First-principles data

Task: estimate the DFT-r2SCAN result for BaZnGa2Sn (Imm2, No. 44) (remark: metallic, and in good metals electrons carry most of the heat).
Answer: B/G ratio 1.80, vl 3.72 km/s, S-wave velocity VS 2.10 km/s, average speed of sound 2.34 km/s, characteristic Debye temperature Θ 241 K and minimum lattice thermal conductivity 0.53 W/(m K)

Task: estimate the DFT-r2SCAN result for RbTlPuF6 (P-31c, No. 163).
Answer: modulus of the Pu atomic spin moment with SO coupling 3.36 μ_B and spin contribution to the total magnetic moment with SOC 3.86 μB per formula unit

Q: What does DFT-r2SCAN give for ScCoIn5 (P4/mmm, No. 123)?
A: The mean imaginary dielectric constant ε₂ due to interband transitions at wavelengths of 800 to 2500 nm is 29.

Task: estimate the DFT-r2SCAN result for Zr4In (Imma, No. 74).
Answer: ε″ (interband, 0.5 eV) 106, ε″ (interband, 0.75 eV) 59, ε″ (interband, 1 eV) 45, ε″ (interband, 1.25 eV) 34, ε″ (interband, 1.5 eV) 27 and ε″ (interband, 2 eV) 23

Task: estimate the r2SCAN shifted to the HSE06 gap result for BaAmO3 (Imma, No. 74).
Answer: n(0) 2.38, optical permittivity ε_opt 5.68, RI at 589 nm 2.75, zero-frequency electronic birefringence Δn(0) 0.258, birefringence at 589 nm 0.487 and direct absorption onset at α = 1 μm⁻¹ 2.36 eV

Task: estimate the r2SCAN+rVV10 result for CdOH (C2/m, No. 12).
Answer: E_hull 72 meV atom⁻¹, energy of cohesion 3.09 eV per atom and mass density 5.37 g/cm³

Task: estimate the r2SCAN+rVV10 result for recoil-free γ-ray resonance absorption by antimony-121 in Ra2Zn2Sb2O (P6_3/mmc, No. 194).
Answer: Sb isomer shift relative to InSb 1.14 mm/s, eQV_zz(Sb) 9.07 mm/s, Vzz at the Sb nucleus -20.7 ×10²¹ V/m² and Sb-site field-gradient asymmetry parameter 0.00

Q: What does DFT-r2SCAN give for recoil-free γ-ray resonance absorption by iridium-193 in HfZrCo2Ir2Zn2 (P-4m2, No. 115)?
A: The δ(Ir) relative to metallic Ir is 0.92 mm/s.